Calculated properties

At the r2SCAN+rVV10 level, a surface Zn atom (bonded to 3 O, and to O of the adsorbate; 1.4 Å below the adsorbate-free surface's top heavy atom) beside intact adsorbed acetylacetone (enol) on hydroxylated wurtzite ZnO(0001), with 5.6 bridging OH per nm² (coverage 0.92 per nm²) (remark: the slab has an unscreened polarization field; at best metastable, as a reacted form is lower; a bond of the surface opens) shows a smallest bond length d(Zn–O) of 1.94 angstrom, a max. Zn-O bond distance of 1.97 angstrom and a length of the Zn-O bond to the adsorbed species of 2.08 angstrom.